First-principles data

With GGA-PBE, we obtain for scheelite-type calcium selenate (constrained to the CaMoO4 lattice) a lowest optical phonon frequency at Γ (imaginary shown as negative) of 132.7 1/cm, a mean electronic dielectric constant ε∞ of 3.271, an isotropically averaged refractive index n(λ → ∞) of 1.809 and an extraordinary minus ordinary refractive index of -0.030. With GGA-PBE, we obtain for Al2Ni (#71) a lowest optical phonon frequency at Γ (imaginary shown as negative) of 198.1 1/cm. With GFN1-xTB (tight binding), we obtain for an ultrathin sheet of SSeW (strained +2.4% along both in-plane axes) a lowest optical phonon frequency at Γ (imaginary shown as negative) of 206.6 1/cm. With EAM (force field), we obtain for TaW (#65) (+3% strain along [100], no Poisson relaxation) a lowest optical phonon frequency at Γ (imaginary shown as negative) of 103.8 1/cm. Calculations on Ag2AlGaS4 (#82) with GGA-PBEsol yield a lowest optical phonon frequency at Γ (imaginary shown as negative) of 35.08 1/cm. Calculations on germanium carbide (GeC) (#166) with PET-OMat-S (machine-learned potential) yield a lowest optical phonon frequency at Γ (imaginary shown as negative) of 127.7 1/cm. Calculations on Cd2STe (#156) ((0001)-plane biaxial strain: +1.5%) with GGA-PBEsol yield a lowest optical phonon frequency at Γ (imaginary shown as negative) of 30.53 1/cm. Calculations on α-SnO (P4/nmm) (-2% biaxial strain in the (001) plane) with rVV10 yield a lowest optical phonon frequency at Γ (imaginary shown as negative) of 111.8 1/cm. Calculations on ZrO2 (P42/nmc) with PW91 yield a lowest optical phonon frequency at Γ (imaginary shown as negative) of 78.53 1/cm. Calculations on F3HK4 (#123) with GGA-PBEsol yield a lowest optical phonon frequency at Γ (imaginary shown as negative) of 61.51 1/cm. Calculations on ClCu4N (#215) with GGA-PBEsol yield a lowest optical phonon frequency at Γ (imaginary shown as negative) of -28.55 1/cm. Calculations on AlNbO4 (Cmmm) (+2.4% biaxial strain in the (010) plane, other dimensions held) with GGA-PBE yield a lowest optical phonon frequency at Γ (imaginary shown as negative) of -126.9 1/cm, a mean electronic dielectric constant ε∞ of 5.249 and an isotropically averaged refractive index n(λ → ∞) of 2.291. Calculations on YNbN2S (P-6m2) with MACE-MPA-0 (machine-learned potential) yield a lowest optical phonon frequency at Γ (imaginary shown as negative) of 58.59 1/cm. With GGA-PBEsol, we obtain for AsB4P2Sb (#25) (uniaxial [001] strain of -1%) a lowest optical phonon frequency at Γ (imaginary shown as negative) of 134.9 1/cm. Calculations on BaSb2 (P6/mmm) with PET-MAD-S 1.6 (machine-learned potential) yield a lowest optical phonon frequency at Γ (imaginary shown as negative) of -32.36 1/cm. With r²SCAN, we obtain for N6Sc5Y (#123) a lowest optical phonon frequency at Γ (imaginary shown as negative) of 121.1 1/cm.